Compound & Symmetry & Case & Theory & Isotropic ¹⁴N hyperfine coupling a [MHz] & Axial ¹⁴N hyperfine coupling b (A∥ = a + 2b) [MHz] & Quadrupole coupling eQVzz/h of ¹⁴N [MHz] & Field-gradient asymmetry η & Net spin on the atom (in its Voronoi cell) [electrons] & Net s spin on the atom (in its PAW sphere) [electrons] \\
\hline
wurtzite AlN & #186 & defect pair of titanium on the aluminum site and germanium on the aluminum site, charge -1, spin 1/2, about Cs symmetry, nucleus: N with 3 Al at 1.80 to 2.00 Å and 1 Ti at 1.88 Å, 1.88 Å from the atom with the most spin & HSE06 & -4.06 & -0.41 & 1.06 & 0.35 & -0.010 & -0.002 \\